Computed values

| Crystal | Symmetry | System | Method | Remark | Cleavage energy [J m-2] |
|---|---|---|---|---|---|
| Hf1 S4 Ti1 | C2/m | two-dimensional structure, 4-layer | rVV10 | - | 0.4 |
| Ge8 S3 Se3 Te2 | Cm | two-dimensional structure, 1 ML | r²SCAN+rVV10 | - | 0.4 |
| In2Te5(II) | - | two-dimensional structure, 1 ML | rVV10 | - | 0.4 |
| HfVSnS6 | Cm | sheet, 1 layer | rVV10 | - | 0.4 |
| Bi2 O4 Sr1 | R-3m | two-dimensional structure, 1 ML | rVV10 | - | 0.4 |
| Zr3Ti2S10 | C2/m | sheet, 2 layers | r²SCAN+D3(BJ) | doubtful | 0.4 |
| ZrP2O6F2 | P-3m1 | sheet, 1 layer | r²SCAN+D3(BJ)-ATM | - | 0.2 |
| Bi1 Sb1 Se2 Te1 | R3m | two-dimensional structure, 2-layer | r²SCAN+D3(BJ) | - | 0.3 |
| Br1 O2 U1 | Cmcm | two-dimensional structure, 2-layer | r²SCAN+D3(BJ) | - | 0.2 |
| Hf2 S4 Se2 Ta1 | C2/m | two-dimensional structure, 2-layer | r²SCAN+D3(BJ) | - | 0.4 |
| Te1 Zr1 | P4/nmm | two-dimensional structure, 3-layer | vdW-DF3-opt2 | - | 0.6 |
| Bi2 Ge2 S5 | P-3m1 | two-dimensional structure, 1 ML | LDA | - | 0.3 |
| O5 P1 V1 | P4/nmm | two-dimensional structure, 1 ML | LDA | - | 0.4 |
| YSiTe3 | P-31m | sheet, 2 layers | rVV10 | - | 0.3 |
| Hf2 S3 Se1 | Pm | two-dimensional structure, 1 ML | rVV10 | - | 0.4 |
| Pt2 S3 Se1 | P2/m | two-dimensional structure, 1 ML | r²SCAN+D3(BJ) | - | 0.4 |
| Te2Se | R3m | sheet, 1 layer | r²SCAN+D4 | - | 0.3 |
| CuC4NH3I | P-1 | sheet, 1 layer | rev-vdW-DF2 | - | 0.2 |
| OsTlOCl4 | C2/m | sheet, 2 layers | rVV10 | doubtful | 0.4 |
| Bi2 Eu3 F4 S4 | I4/mmm | two-dimensional structure, 2-layer | rVV10 | - | 0.8 |
| S2 Se2 Ta1 W1 | Cm | two-dimensional structure, 1 ML | r²SCAN+D3(BJ) | - | 0.5 |
| Ga6 S1 Se3 Te2 | Cm | two-dimensional structure, 1 ML | r²SCAN+D3(BJ) | - | 0.3 |
| Cd1 F1 O2 Sb1 | P2_1/m | two-dimensional structure, 2-layer | r²SCAN+D3(BJ) | - | 1.3 |
| Cl6 Mg1 Mn2 | C2/m | two-dimensional structure, 2-layer | rVV10 | not the ground state | 0.3 |
| Hf1 S6 Sn1 Ti1 | R3 | two-dimensional structure, 2-layer | r²SCAN+D3(BJ) | - | 0.3 |
| Ga1 In1 Se3 | C2/m | two-dimensional structure, 2-layer | r²SCAN+D3(BJ) | - | 0.3 |
| SbSe2 | C2/m | sheet, 1 layer | r²SCAN+D3(BJ) | - | 0.3 |
| Hf3 Se1 Te7 Zr1 | Cm | two-dimensional structure, 2-layer | rVV10 | - | 0.4 |
| O1 Sn1 | Pca2_1 | two-dimensional structure, 2-layer | r²SCAN+rVV10 | - | 0.4 |
| Se6 Sn2 Zr1 | R-3 | two-dimensional structure, 2-layer | r²SCAN+D3(BJ) | - | 0.3 |
| Br3 Pu1 | Cmcm | two-dimensional structure, 2-layer | r²SCAN+D3(BJ) | doubtful: the cells may be in different spin or electronic states, so their differences needn't come from the stated change | 0.3 |
| Hg1 Se1 | Pnma | two-dimensional structure, 3-layer | rVV10 | - | 0.5 |